Computed values

Task: estimate the r2SCAN result for the fcc Cu(111) / L12 Al3Sc(111) junction (listed from the bottom up, matched at 16:3 surface cells, strained by up to 0.5%, each crystal's close-packed rows turned from the last one's by 30°) (remark: an idealized interface).
Answer: bottom Cu net Bader charge per unit interface area -6.0 e/nm² and net areal Bader charge of the upper Al3Sc layer 6.0 e/nm²

Q: What does r2SCAN + Boltzmann transport with electron-phonon scattering give for BaHg (No. 221) (remark: this method missed its lab check)?
A: The phonon-limited electrical resistivity at 295 K is 22.4 micro-ohm cm and the electron mean free path λ at 295 K, from the ρλ product and the phonon-limited resistivity is 6.44 nm.

Task: estimate the PBEsol result for the [001] symmetric tilt GB Σ13(320) of fcc-Al (remark: the same calculation in r2SCAN missed its lab check).
Answer: excess energy of the grain boundary per unit area 0.494 J/m2

Q: What does ωB97M-V//ωB97X-D3(BJ) give for the gas-phase dissociative electron attachment e⁻ + RuCp(SiH3)(CO) → RuCp(CO)⁻ + SiH3 (remark: not checked against measurements)?
A: The thermochemical reaction threshold ΔE(0 K) is 2.38 eV.